DFT results

With PBEsol on HSE06 geometries, we obtain for an O vacancy with added NH (charge 0; 6.3 Å into the amorphous SiO2 from the interface; nearest its centre are H at 0.5 Å, N at 0.5 Å and Si at 1.9 Å) in a stack of amorphous InGaZnO4 capped with amorphous SiO2 (model no. 2) (remark: atoms' shifts narrowly missed their lab check; one small model of the interface) an initial-state O 1s binding energy shift due to the defect, for a single atom 3.5 Å from the defect centre of 0.03 eV, an initial-state Si 2p binding energy shift due to the defect, for a single atom 3.7 Å from the defect centre of -0.05 eV and an initial-state O 1s binding energy shift due to the defect, for a single atom 3.8 Å from the defect centre of 0.02 eV.

With PBEsol on HSE06 geometries, we obtain for an O vacancy (charge -1; spin moment 1 μB; 3.1 Å into the amorphous SiO2 from the interface; nearest its centre are Si at 1.5 Å, Si at 1.6 Å and O at 2.2 Å) in a stack of a-HfO2 on a-SiO2 (remark: atoms' shifts narrowly missed their lab check; one small model of the interface) an initial-state O 1s binding energy shift due to the defect, for a single atom 3.4 Å from the defect centre of -0.27 eV, an initial-state O 1s binding energy shift due to the defect, for a single atom 3.5 Å from the defect centre of -0.41 eV, an initial-state O 1s core-level shift (CLS) in binding energy due to the defect for a single atom at 3.6 Å from its centre (lower in value of 2 inequivalent sites there) of -0.42 eV, an initial-state O 1s core-level shift (CLS) in binding energy due to the defect for a single atom at 3.6 Å from its centre (higher in value of 2 inequivalent sites there) of -0.20 eV and an initial-state Si 2p binding energy shift due to the defect, for a single atom 3.6 Å from the defect centre of -0.48 eV.

With PBEsol on HSE06 geometries, we obtain for a Si dangling bond (backed by three Si, a centre of the Pb family) (charge +1; 1.1 Å into the Si from the interface; nearest its centre are Si at 0.0 Å, Si at 2.3 Å and Si at 2.3 Å) in a stack of SiO2 on Si(110) (remark: atoms' shifts narrowly missed their lab check; one small model of the interface) an initial-state O 1s binding energy shift due to the defect, for a single atom 3.6 Å from the defect centre of 0.36 eV, a defect-induced Si 2p core-level binding energy shift (initial-state approximation, mean of 4 atoms at 3.8 Å from the defect centre) of 0.34 eV and a defect-induced Si 2p core-level binding energy shift (initial-state approximation, mean of 2 atoms at 4.0 Å from the defect centre) of 0.39 eV.

Calculations on Al on Zn's site with added H (charge +2; 2.2 Å into the amorphous InGaZn4O7 from the interface; nearest its centre are O at 1.6 Å, Zn at 2.1 Å and Al at 2.3 Å) in a stack of a-Al2O3 on a-InGaZn4O7 with PBEsol on HSE06 geometries (remark: atoms' shifts narrowly missed their lab check; one small model of the interface; includes a wider rearrangement of the stack) yield an initial-state O 1s binding energy shift due to the defect, for a single atom 1.6 Å from the defect centre of 0.38 eV, an initial-state Zn 2p binding energy shift due to the defect, for a single atom 2.1 Å from the defect centre of 0.60 eV, an initial-state O 1s binding-energy shift caused by the defect (one atom 2.5 Å from the defect's centre, the 4th highest in value of 4 sorts there) of 0.12 eV, an initial-state O 1s binding-energy shift caused by the defect (mean over 2 atoms 2.5 Å from the defect's centre, the 3rd highest in value of 4 sorts there) of 0.50 eV, an initial-state O 1s core-level shift (CLS) in binding energy due to the defect for a single atom at 2.5 Å from its centre (2nd highest in value of 4 inequivalent sites there) of 0.83 eV and an initial-state contribution to the defect-induced O 1s binding-energy shift ΔEB of an individual atom 2.5 Å from the defect center (algebraically largest of 4 distinct shifts at that distance) of 1.34 eV.

Calculations on interstitial O (1.7 Å into the amorphous HfO2 from the electrode's outer plane; nearest its centre are O at 0.0 Å, Ti at 1.9 Å and Hf at 2.0 Å) in a stack of metal-insulator-metal stack (amorphous HfO2, TiN(001) electrodes) with PBEsol on r2SCAN geometries (remark: atoms' shifts narrowly missed their lab check; one small model of the interface; the stack has a lower, rebuilt form; includes a wider rearrangement of the stack; atoms move off their sites) yield an initial-state O 1s binding energy shift due to the defect, for a single atom 3.4 Å from the defect centre of -0.07 eV, an initial-state Ti 2p binding energy shift due to the defect, for a single atom 3.4 Å from the defect centre of 0.10 eV, an initial-state O 1s binding energy shift due to the defect, for a single atom 3.5 Å from the defect centre of -0.66 eV and an initial-state Ti 2p binding energy shift due to the defect, for a single atom 3.6 Å from the defect centre of 0.12 eV.

Calculations on an O vacancy (charge +2; 5.1 Å into the amorphous Al2O3 from the interface; nearest its centre are O at 2.2 Å, Al at 2.2 Å and Al at 2.2 Å) in a stack of a-Al2O3 on a-InGaZnO4 with PBEsol on HSE06 geometries (remark: atoms' shifts narrowly missed their lab check; one small model of the interface; includes a wider rearrangement of the stack) yield an initial-state O 1s core-level shift (CLS) in binding energy due to the defect for a single atom at 2.6 Å from its centre (lower in value of 2 inequivalent sites there) of 0.73 eV, an initial-state O 1s core-level shift (CLS) in binding energy due to the defect for a single atom at 2.6 Å from its centre (higher in value of 2 inequivalent sites there) of 0.85 eV, an initial-state O 1s binding energy shift due to the defect, for a single atom 2.7 Å from the defect centre of 0.70 eV, an initial-state O 1s binding energy shift due to the defect, for a single atom 2.8 Å from the defect centre of 0.72 eV, an initial-state O 1s binding energy shift due to the defect, for a single atom 3.1 Å from the defect centre of 0.54 eV and a defect-induced O 1s core-level binding energy shift (initial-state approximation, mean of 2 atoms at 3.3 Å from the defect centre) of 0.42 eV.

With PBEsol on HSE06 geometries, we obtain for interstitial H (charge +1; 1.7 Å into the amorphous HfO2 from the interface; nearest its centre are H at 0.0 Å, O at 1.0 Å and O at 1.7 Å) in a stack of a-HfO2 on a-InGaZnO4 (remark: atoms' shifts narrowly missed their lab check; one small model of the interface) an initial-state O 1s binding energy shift due to the defect, for a single atom 3.4 Å from the defect centre of 0.20 eV, an initial-state contribution to the defect-induced O 1s binding-energy shift ΔEB, averaged over 2 atoms 3.5 Å from the defect center (algebraically lower of 2 distinct shifts at that distance) of 0.09 eV and an initial-state O 1s core-level shift (CLS) in binding energy due to the defect for a single atom at 3.5 Å from its centre (higher in value of 2 inequivalent sites there) of 0.15 eV.

With PBEsol on HSE06 geometries, we obtain for interstitial H (charge +1; 0.4 Å into the amorphous Al2O3 from the interface; nearest its centre are H at 0.0 Å, O at 1.0 Å and O at 1.6 Å) in a stack of amorphous Al2O3 on amorphous SiO2 (remark: atoms' shifts narrowly missed their lab check; one small model of the interface) an initial-state O 1s binding energy shift due to the defect, for a single atom 2.6 Å from the defect centre of 0.72 eV, an initial-state Si 2p binding energy shift due to the defect, for a single atom 2.7 Å from the defect centre of 0.82 eV, an initial-state O 1s core-level shift (CLS) in binding energy due to the defect for a single atom at 3.1 Å from its centre (lower in value of 2 inequivalent sites there) of 0.66 eV, an initial-state O 1s core-level shift (CLS) in binding energy due to the defect for a single atom at 3.1 Å from its centre (higher in value of 2 inequivalent sites there) of 0.84 eV, an initial-state Al 2p binding energy shift due to the defect, for a single atom 3.1 Å from the defect centre of 0.44 eV and an initial-state O 1s core-level shift (CLS) in binding energy due to the defect for a single atom at 3.2 Å from its centre (lower in value of 2 inequivalent sites there) of 0.64 eV.

With PBEsol on r2SCAN geometries, we obtain for an O vacancy (3.8 Å into the orthorhombic Hf0.5Zr0.5O2 from the electrode's outer plane that the polarization points away from; nearest its centre are Zr at 1.9 Å, Hf at 2.0 Å and Zr at 2.1 Å) in a stack of orthorhombic Hf0.5Zr0.5O2 thin film between (111)-oriented TiN electrodes, with 5.6 additional oxygen atoms per square nanometer (remark: atoms' shifts narrowly missed their lab check; one small model of the interface; the oxide has a head-to-head domain wall) a defect-induced O 1s core-level binding energy shift (initial-state approximation, mean of 2 atoms at 2.7 Å from the defect centre) of 0.08 eV, a defect-induced O 1s core-level binding energy shift (initial-state approximation, mean of 2 atoms at 2.9 Å from the defect centre) of 0.03 eV, an initial-state Hf 4f binding energy shift due to the defect, for a single atom 3.0 Å from the defect centre of -0.12 eV, an initial-state O 1s binding energy shift due to the defect, for a single atom 3.3 Å from the defect centre of 0.03 eV, an initial-state O 1s binding energy shift due to the defect, for a single atom 3.5 Å from the defect centre of 0.01 eV and an initial-state O 1s binding energy shift due to the defect, for a single atom 3.6 Å from the defect centre of -0.09 eV.

Calculations on an O vacancy (charge 0; 4.1 Å into the amorphous InGa3Zn2O8 from the interface; nearest its centre are In at 1.8 Å, In at 1.9 Å and O at 2.4 Å) in a stack of a-HfO2 on a-InGa3Zn2O8 with PBEsol on HSE06 geometries (remark: atoms' shifts narrowly missed their lab check; one small model of the interface; includes a wider rearrangement of the stack) yield an initial-state O 1s binding energy shift due to the defect, for a single atom 3.3 Å from the defect centre of 0.06 eV, an initial-state Zn 2p binding energy shift due to the defect, for a single atom 3.3 Å from the defect centre of 0.08 eV, an initial-state Zn 2p binding energy shift due to the defect, for a single atom 3.5 Å from the defect centre of 0.17 eV, an initial-state O 1s binding energy shift due to the defect, for a single atom 3.5 Å from the defect centre of 0.14 eV and an initial-state O 1s binding energy shift due to the defect, for a single atom 3.6 Å from the defect centre of -0.12 eV.

With PBEsol on HSE06 geometries, we obtain for interstitial H (charge -1; 4.7 Å into the amorphous SiO2 from the interface at the C face (000-1) of 4H-SiC; nearest its centre are H at 0.0 Å, Si at 1.5 Å and O at 2.3 Å) in a stack of SiO2 on the polar planes of SiC (4H polytype) (remark: atoms' shifts narrowly missed their lab check; one small model of the interface) an initial-state O 1s binding energy shift due to the defect, for a single atom 3.1 Å from the defect centre of -0.47 eV, an initial-state Si 2p binding energy shift due to the defect, for a single atom 3.2 Å from the defect centre of -1.20 eV, an initial-state O 1s core-level shift (CLS) in binding energy due to the defect for a single atom at 3.2 Å from its centre (lower in value of 2 inequivalent sites there) of -2.11 eV, an initial-state O 1s core-level shift (CLS) in binding energy due to the defect for a single atom at 3.2 Å from its centre (higher in value of 2 inequivalent sites there) of -0.64 eV, an initial-state Si 2p binding energy shift due to the defect, for a single atom 3.6 Å from the defect centre of -0.62 eV and an initial-state O 1s binding energy shift due to the defect, for a single atom 3.7 Å from the defect centre of -0.80 eV.

Calculations on La on Zr's site (2.8 Å into the monoclinic ZrO2(010) from the electrode's outer plane; nearest its centre are La at 0.0 Å, O at 2.2 Å and O at 2.3 Å) in a stack of m-phase ZrO2(010) film between TiN(001) contacts with 5.5 added oxygen atoms per square nanometer with PBEsol on r2SCAN geometries (remark: atoms' shifts narrowly missed their lab check; one small model of the interface; includes a wider rearrangement of the stack) yield an initial-state O 1s binding energy shift due to the defect, for a single atom 2.8 Å from the defect centre of 0.05 eV, an initial-state O 1s binding energy shift due to the defect, for a single atom 2.9 Å from the defect centre of -0.45 eV, an initial-state N 1s binding energy shift due to the defect, for a single atom 3.0 Å from the defect centre of 0.06 eV, an initial-state Ti 2p core-level shift (CLS) in binding energy due to the defect for a single atom at 3.3 Å from its centre (lower in value of 2 inequivalent sites there) of -0.30 eV, an initial-state Ti 2p core-level shift (CLS) in binding energy due to the defect for a single atom at 3.3 Å from its centre (higher in value of 2 inequivalent sites there) of -0.04 eV and an initial-state Zr 3d core-level shift (CLS) in binding energy due to the defect for a single atom at 3.5 Å from its centre (lower in value of 2 inequivalent sites there) of -0.41 eV.

With PBEsol on HSE06 geometries, we obtain for an O vacancy with added 2 H (charge +2; 6.0 Å into the amorphous In3GaZn2O8 from the interface; nearest its centre are In at 1.7 Å, O at 1.7 Å and In at 1.9 Å) in a stack of a-Al2O3 on a-In3GaZn2O8 (remark: atoms' shifts narrowly missed their lab check; one small model of the interface; includes a wider rearrangement of the stack; the passivant doesn't stay bonded at the defect) an initial-state O 1s core-level shift (CLS) in binding energy due to the defect for a single atom at 3.1 Å from its centre (lower in value of 2 inequivalent sites there) of 0.61 eV, an initial-state O 1s core-level shift (CLS) in binding energy due to the defect for a single atom at 3.1 Å from its centre (higher in value of 2 inequivalent sites there) of 0.73 eV, an initial-state In 3d binding energy shift due to the defect, for a single atom 3.3 Å from the defect centre of 1.20 eV, an initial-state O 1s binding energy shift due to the defect, for a single atom 3.7 Å from the defect centre of 0.38 eV, an initial-state O 1s binding energy shift due to the defect, for a single atom 3.8 Å from the defect centre of 1.40 eV and an initial-state O 1s binding energy shift due to the defect, for a single atom 4.2 Å from the defect centre of 0.42 eV.